DFT results

Sc4AuGeC2 (space group P-6m2); r2SCAN meta-GGA; EFG tensor eigenvalue V_zz for Au 4.95 ×10²¹ V/m²; Au quadrupolar asymmetry parameter η_Q 0.00; abs(C_Q) for Au 65.5 MHz; highest pure quadrupole resonance frequency of gold 32.7 MHz
NZP-type SrZr4(PO4)6, Nb on the Zr site, crystallographic site 6c, frac. coords. [0, 0, 0.36]; r2SCAN with HSE06 band edges; (+/0) CTL above the VBM 4.22 eV; (+/0) CTL below the CBM 2.19 eV; (0/-) CTL above the VBM 5.26 eV; (0/-) CTL below the CBM 1.15 eV; (-/2-) CTL above the VBM 6.20 eV; (-/2-) CTL below the CBM 0.21 eV
Pbcn Mo2C(010) on Pnma GeSe(100); r2SCAN+rVV10 (remark: this method failed a lab check: work of separation); separation work 2.13 J m-2
BaNiO3 (11-20) (P63/mmc)/PbTe (110) (Fm-3m) heterojunction; r2SCAN+rVV10 with HSE06 band edges; electron barrier from PbTe into BaNiO3 0.12 eV
CuAuS (space group Cmcm, #63); r2SCAN meta-GGA; EFG tensor eigenvalue V_zz for Au -42.1 ×10²¹ V/m²; Au quadrupolar asymmetry parameter η_Q 0.12
CsPoF6 (space group R-3m, #166); r2SCAN meta-GGA; energy above the ground-state hull 0.0 meV per atom; atomisation energy per atom 3.37 eV/atom; ρ_calc 4.68 g/cm³; formation energy with SOC -2.250 eV/atom
AuHfN (space group I4/mmm, #139); r2SCAN meta-GGA; visible transmittance T_vis at a film thickness of 10 nm 45 %
Pd2AuGa4 (space group C2/m); r2SCAN meta-GGA; abs(C_Q) for Au 416 MHz; highest pure quadrupole resonance frequency of gold 218 MHz
CoNi2Ir (space group Cm); r2SCAN+SOC; m_L(Co) with the spin axis along [0.20 0 1] 0.107 Bohr magnetons; m_L(Ir) with the spin axis along [0.20 0 1] 0.069 Bohr magnetons; m_L(Co) with the spin axis along [1 0 −0.42] 0.087 Bohr magnetons; m_L(Ir) with the spin axis along [1 0 −0.42] 0.070 Bohr magnetons
C16H14F6N4O6S2Te2 (space group P-1, #2); r2SCAN+rVV10 shifted to the HSE06 gap; coefficient of direct absorption for 589 nm light 2.1 per μm
Cu2CdSiSe2S2 (space group C2, #5); r2SCAN meta-GGA; rms atomic displacement of copper per Cartesian direction at 0 K 0.054 Å; rms atomic displacement of cadmium per Cartesian direction at 0 K 0.046 Å; rms atomic displacement of silicon per Cartesian direction at 0 K 0.048 Å; rms atomic displacement of selenium per Cartesian direction at 0 K 0.042 Å; rms atomic displacement of sulfur per Cartesian direction at 0 K 0.050 Å
NbP (001) (I41md)/TiAlN2 (001) (P4/mmm) [rock salt (100)] interface; r2SCAN+rVV10 (remark: the work of separation and contact potential missed their lab checks); separation work 2.04 J m-2
SrPtAuSn2 (space group P4/nmm, #129); r2SCAN meta-GGA; EFG tensor eigenvalue V_zz for Pt -2.05 ×10²¹ V/m²; Pt quadrupolar asymmetry parameter η_Q 0.00
Ti3Mn2Ir (space group P4/mmm, #123); r2SCAN meta-GGA; mean spins by Hirshfeld partitioning (Mn) 1.01 μB
ordered Ba2.5Ca0.5Ga2 (space group C2/m, #12); r2SCAN meta-GGA; average Bader volume per Ba atom 42.9 Å3; average Bader volume per Ca atom 17.5 Å3; average Bader volume per Ga atom 40.4 Å3
NbO(AsO4) (space group P4/n, #85), As-on-Nb antisite defect, at the allowed chemical potentials that minimize its formation energy; r2SCAN with HSE06 band edges (remark: further charges may be stable); energy of formation for net charge +1 with the electron chemical potential at the VBM -0.43 eV; energy of formation for net charge 0 with the electron chemical potential at the VBM 1.39 eV; energy of formation for net charge -1 with the electron chemical potential at the VBM 4.80 eV; energy of formation for net charge -2 with the electron chemical potential at the VBM 8.20 eV
Al(SeO4)F (space group C2/c, #15); r2SCAN meta-GGA; rms atomic displacement of aluminum per Cartesian direction at 0 K 0.045 Å; rms atomic displacement of selenium per Cartesian direction at 0 K 0.033 Å; rms atomic displacement of oxygen per Cartesian direction at 0 K 0.059 Å; rms atomic displacement of fluorine per Cartesian direction at 0 K 0.056 Å
Cu2Au2Se7 (space group P-1), 197Au Mössbauer spectrum; r2SCAN+rVV10; Au quadrupole splitting 2.46 mm/s; EFG tensor eigenvalue V_zz for Au 22.9 ×10²¹ V/m²; Au quadrupolar asymmetry parameter η_Q 0.26
VRuIrPt (space group Pmmm); r2SCAN meta-GGA; EFG tensor eigenvalue V_zz for Ir 5.03 ×10²¹ V/m²; Ir quadrupolar asymmetry parameter η_Q 0.54; abs(C_Q) for Ir 99.3 MHz; highest pure quadrupole resonance frequency of iridium 52.0 MHz
ZrPtAu (space group I4mm, #107), 197Au Mössbauer resonance; r2SCAN meta-GGA; Au quadrupole splitting -1.61 mm/s; EFG tensor eigenvalue V_zz for Au -15.2 ×10²¹ V/m²; Au quadrupolar asymmetry parameter η_Q 0.00
Ba2Ir2Si2B (space group C2/m, #12); r2SCAN meta-GGA; EFG tensor eigenvalue V_zz for Ir 9.00 ×10²¹ V/m²; Ir quadrupolar asymmetry parameter η_Q 0.01
Ca3AuSn3Bi2 (space group P-62m, #189), 197Au Mössbauer resonance; r2SCAN+rVV10; Au quadrupole splitting -0.65 mm/s; EFG tensor eigenvalue V_zz for Au -6.16 ×10²¹ V/m²; Au quadrupolar asymmetry parameter η_Q 0.00
C15 MgCu2; DFT (PBEsol); isotropic shear modulus 43.2 GPa; Young's modulus (isotropic average) 114 GPa; isotropic transverse contraction ratio 0.320; single-crystal elastic constant C11 150 GPa; single-crystal elastic constant C12 83.2 GPa; single-crystal elastic constant C13 83.2 GPa [measured: shear modulus = 36 GPa (Voigt average from measured stiffnesses), C11 = 125 GPa, C12 = 71.7 GPa]
LiBa2ReN4 (space group P21/m, #11), Mo on the Re site, at the allowed chemical potentials that minimize its formation energy; r2SCAN with HSE06 band edges; energy of defect formation with the Fermi level at the gap centre 0.99 eV